{"formula": "luzonite Ga3AlAs4", "sg": "P-43m", "case": "Ru on Ga's site, an ordered alloy", "xc": "HSE06", "minimum Ru–As interatomic distance in charge state -2 [Å]": 2.43, "distance of the Ru atom from the lattice site, charge -2 [Å]": 0.00}